Computed values

According to r²SCAN, Ge2Rh2Tb (I4/mmm) (remark: metallic, and in good metals electrons carry most of the heat) has a bulk over shear modulus of 2.02, a longitudinal sound speed of 5.00 km/s, a transverse sound speed of 2.73 km/s, a mean sound speed of 3.04 km/s, a Debye temperature of 350 K and a minimum lattice thermal conductivity of 0.87 W/(m K).
According to r²SCAN, Mg2Pd5Pt4 (P-1) (remark: metallic, and in good metals electrons carry most of the heat) has a bulk over shear modulus of 2.85, a longitudinal sound speed of 4.40 km/s, a transverse sound speed of 2.15 km/s, a mean sound speed of 2.42 km/s, a Debye temperature of 291 K and a minimum lattice thermal conductivity of 0.79 W/(m K).
At the r²SCAN level, epsilon-Cu3Sb (remark: metallic, and in good metals electrons carry most of the heat) shows a bulk over shear modulus of 3.87, a longitudinal sound speed of 3.84 km/s, a transverse sound speed of 1.68 km/s, a mean sound speed of 1.90 km/s, a Debye temperature of 232 K and a minimum lattice thermal conductivity of 0.67 W/(m K).
According to r²SCAN+rVV10, Br7Cs3Sn2 (I4/mmm) has a bulk over shear modulus of 2.58, a longitudinal sound speed of 2.64 km/s, a transverse sound speed of 1.33 km/s, a mean sound speed of 1.50 km/s, a Debye temperature of 130 K and a minimum lattice thermal conductivity of 0.25 W/(m K).
At the r²SCAN level, α-GeN2Sr2 shows a bulk over shear modulus of 1.72, a longitudinal sound speed of 4.99 km/s, a transverse sound speed of 2.85 km/s, a mean sound speed of 3.17 km/s, a Debye temperature of 356 K and a minimum lattice thermal conductivity of 0.85 W/(m K).
At the r²SCAN level, ordered HfIn0.8Al0.2 (P4/mmm) (remark: metallic, and in good metals electrons carry most of the heat) shows a bulk over shear modulus of 1.74, a longitudinal sound speed of 4.17 km/s, a transverse sound speed of 2.38 km/s, a mean sound speed of 2.65 km/s, a Debye temperature of 287 K and a minimum lattice thermal conductivity of 0.66 W/(m K).
According to r²SCAN, Ag6AlZn5 (Cmmm) (remark: metallic, and in good metals electrons carry most of the heat) has a bulk over shear modulus of 3.94, a longitudinal sound speed of 4.05 km/s, a transverse sound speed of 1.76 km/s, a mean sound speed of 1.99 km/s, a Debye temperature of 237 K and a minimum lattice thermal conductivity of 0.68 W/(m K).
According to r²SCAN, GeO6PdTe (P-31c) has a bulk over shear modulus of 2.06, a longitudinal sound speed of 6.20 km/s, a transverse sound speed of 3.36 km/s, a mean sound speed of 3.75 km/s, a Debye temperature of 496 K and a minimum lattice thermal conductivity of 1.4 W/(m K).
At the r²SCAN level, CrS4TiV (Cm) shows a bulk over shear modulus of 1.37, a longitudinal sound speed of 6.26 km/s, a transverse sound speed of 3.81 km/s, a mean sound speed of 4.21 km/s, a Debye temperature of 486 K and a minimum lattice thermal conductivity of 1.2 W/(m K).
According to r²SCAN, Au2CuHf2ScZn3 (Amm2) (remark: metallic, and in good metals electrons carry most of the heat) has a bulk over shear modulus of 3.30, a longitudinal sound speed of 4.00 km/s, a transverse sound speed of 1.86 km/s, a mean sound speed of 2.09 km/s, a Debye temperature of 242 K and a minimum lattice thermal conductivity of 0.65 W/(m K).
According to r²SCAN, Cr2Ir5Mo (Fmm2) (remark: metallic, and in good metals electrons carry most of the heat) has a bulk over shear modulus of 1.78, a longitudinal sound speed of 5.46 km/s, a transverse sound speed of 3.09 km/s, a mean sound speed of 3.44 km/s, a Debye temperature of 425 K and a minimum lattice thermal conductivity of 1.1 W/(m K).
According to r²SCAN, Cu4Au5 (I4/mmm) (remark: metallic, and in good metals electrons carry most of the heat) has a bulk over shear modulus of 5.47, a longitudinal sound speed of 3.57 km/s, a transverse sound speed of 1.37 km/s, a mean sound speed of 1.55 km/s, a Debye temperature of 187 K and a minimum lattice thermal conductivity of 0.58 W/(m K).
At the r²SCAN level, PtSr2 (Fm-3m) (remark: metallic, and in good metals electrons carry most of the heat) shows a bulk over shear modulus of 2.59, a longitudinal sound speed of 3.04 km/s, a transverse sound speed of 1.54 km/s, a mean sound speed of 1.72 km/s, a Debye temperature of 160 K and a minimum lattice thermal conductivity of 0.33 W/(m K).
According to r²SCAN, PtRuY2 (P4/mmm) (remark: metallic, and in good metals electrons carry most of the heat) has a bulk over shear modulus of 2.31, a longitudinal sound speed of 4.46 km/s, a transverse sound speed of 2.33 km/s, a mean sound speed of 2.61 km/s, a Debye temperature of 285 K and a minimum lattice thermal conductivity of 0.68 W/(m K).
According to r²SCAN+rVV10, PtS2Te3Y6 (C2/m) (remark: metallic, and in good metals electrons carry most of the heat) has a bulk over shear modulus of 1.59, a longitudinal sound speed of 4.41 km/s, a transverse sound speed of 2.58 km/s, a mean sound speed of 2.86 km/s, a Debye temperature of 288 K and a minimum lattice thermal conductivity of 0.61 W/(m K).
At the r²SCAN+U level, La2NiO4 (Cmce) shows a bulk over shear modulus of 2.00, a longitudinal sound speed of 5.80 km/s, a transverse sound speed of 3.18 km/s, a mean sound speed of 3.55 km/s, a Debye temperature of 442 K and a minimum lattice thermal conductivity of 1.2 W/(m K).